Calculated properties

wurtzite AlN (P63mc), Ge on Al's site next to Sc on Al's site, charge 0, spin 1/2, about C1 symmetry, nucleus: Al with 4 N at 1.88 to 1.89 Å, 3.17 Å from the atom with the most spin
functional: PBEsol on HSE06 geometries
remark: this charge is never the stable one; the isotropic part lacks core polarization
a_iso(²⁷Al): 36.2 MHz
²⁷Al anisotropic hyperfine constant b (A∥ = a + 2b): 1.93 MHz